formula & symmetry & method & V/N [Å³/atom] \\
\hline
GeSiCSn & P3m1 & MACE-MPA-0 (machine-learned potential) & 18.7 \\
BaMgAl & I4/mmm & r²SCAN+SOC & 32.0 \\